1. lanthanum silver cadmium antimonide LaAgCdSb2 (P3m1, no. 156): r2SCAN+rVV10 ΔEf -0.65 eV per atom
2. lutetium oxyhydroxide (P21/m, no. 11): HSE net spin moment 0.00 μB/atom
3. intermetallic CsRb4Au5 (I4/m, no. 87): GGA-PBE ΔEf -0.27 eV per atom
4. intermetallic BaAgSn (P63/mmc, no. 194): r²SCAN G-modulus 12 GPa, modulus of elasticity in tension 33 GPa
5. intermetallic TiW2Os (F-43m, no. 216): GGA-PBE cell volume per atom 15.5 Å3/atom
6. scandium zirconium silicide ScZrSi2 (Amm2, no. 38): r²SCAN cell volume per atom 17.8 Å3/atom
7. CsSb2S4 (P-1, no. 2): r2SCAN+rVV10 net spin moment 0.00 μB/atom
8. titanium manganese arsenide TiMnAs (P-62m, no. 189): r²SCAN density ρ 6.70 g/cm^3, energy above the lowest-energy combination of other phases 25 meV per atom, cohesive energy per atom 4.33 eV per atom, D(EF) 0.52 per eV per atom
9. TaMnCo2B6 (Amm2), no spin: r²SCAN G-modulus 162 GPa, modulus of elasticity in tension 413 GPa
10. potassium lithium nickel oxide KLiNi2O4 (P21/c, no. 14): r2SCAN+U cell volume per atom 10.0 Å3/atom
11. rucklidgeite (Bi2PbTe4): HSE calculated minimum direct band gap 0.94 eV
12. barium yttrium bismuth oxide Ba2YBiO6 (C2/m, no. 12): r²SCAN ΔEf -2.67 eV per atom
13. intermetallic Mg2ZrCd (R-3, no. 148): r2SCAN+rVV10 density ρ 4.86 g/cm^3, energy above the lowest-energy combination of other phases 120 meV per atom, cohesive energy per atom 2.70 eV per atom, D(EF) 0.50 per eV per atom
14. NbNdNaKO5 (P4/nmm, no. 129): r²SCAN (remark: 4f levels left out) calculated minimum direct band gap 3.85 eV
15. RbMnBr3 (Cmcm): r2SCAN+U energy by which FM order is favored over the best competing order -8 meV per magnetic atom
16. Ca2TcAs2 (Ibam): r²SCAN net spin moment 0.00 μB/atom
17. strontium lutetium copper selenide SrLuCuSe3 (Cmcm, no. 63): HSE net spin moment 0.00 μB/atom
18. quicklime (F-43m, no. 216): r²SCAN ΔEf -2.97 eV per atom; vs observed: CaO (NaCl type, Fm-3m): formation enthalpy = -3.293 eV/atom
19. actinium nickel manganese oxide Ac2NiMnO6 (R-3, no. 148): r2SCAN+U fit to orders spin-wave bandwidth (total-energy mapping method) 238 meV, θCW (fit to energies of magnetic configurations) 461 K, spin-wave stiffness D from energy mapping 191 meV Å²
20. intermetallic CrCu2ZnGa2 (P4/mmm, no. 123): r²SCAN calculated band gap 0.00 eV
21. Fe2ZrF10 (P-6m2): r²SCAN cell volume per atom 14.4 Å3/atom
22. RbMgCO3F (P-62m, no. 189): r²SCAN calculated minimum direct band gap 5.60 eV
23. strontium iron oxide Sr2FeO4 (P4/nmm, no. 129): r2SCAN+U+rVV10 cell volume per atom 14.2 Å3/atom
24. cesium sodium sulfide CsNaS (P4/nmm, no. 129): HSE06 with spin-orbit coupling HSE06+SOC band gap 3.43 eV, HSE06 spin splitting at the valence band maximum 0.000 meV, HSE06 Rashba coefficient αR at the VBM 0.00 eV Å, conduction-band-edge spin splitting calculated with HSE06 0.000 meV, αR (CBM, HSE06) 0.00 eV Å, ΔE_valley (VBM, HSE06) 0.000 meV